Simulation summary

Cd2Al2Se3Te2 in P-3m1, -3% biaxial strain in the (0001) plane by r²SCAN+D3(BJ) => energy difference ΔE with respect to the unstrained lattice 17.11 meV/atom, ⟨σ∥⟩ (tension positive) -3.400 GPa
Ti6CoPt in I4/mmm by r2SCAN meta-GGA => a 4.332 Å, lattice constant c 13.28 Å, density ρ 7.212 g/cm^3, mean nearest-neighbour distance 2.693 Å, shortest Co–neighbor distance in the first coordination shell 2.659 Å, longest Co bond length in the first coordination shell 2.659 Å
C2As2F12N2Te4 in P21/c, at 4 GPa by r²SCAN+D4 => mean atomic volume 15.8 Å³ per atom
MgCd2Hg2Te5 in Cm by PET-OMat-S (machine-learned potential) => heat of formation -0.42 eV per atom